Calculated properties

Compound; System; Method; Remark; ⁶⁷Zn quadrupolar coupling constant C_Q [MHz]
amorphous InGaZnO4 (cooled at 270 K/ps); "Zn atom (bonded to 5 O; 3.49 Å from the defect) at interstitial H (charge -1; as a hydroxyl; nearest metals Ga at 2.4 Å, In at 2.5 Å, Zn at 2.5 Å, In at 2.8 Å and In at 2.8 Å)"; LAK on r2SCAN geometries; "such values missed their lab check; a learned potential made the glass; metals trap two of the electrons, and in HSE06 such forms are almost never as stable as charge +1; includes a lasting rearrangement of the glass; the sign means little, as η is near 1"; 12.8